{"compound": "La2O2(SO4)", "space_group": "C2/c", "system": "at 600 K", "method": "r2SCAN", "cubic anharmonic force as a percentage of the harmonic force at classical thermal displacements": 19, "percent 4-phonon contribution to τ⁻¹ of heat-carrying phonons": 19, "Wigner coherence term as a percentage of total κ_L": 24}